Calculated properties

Ge$_2$Se$_3$ (R$\bar{3}$m), (0001) surface by r²SCAN+rVV10 -> surface energy 0.18 J/m2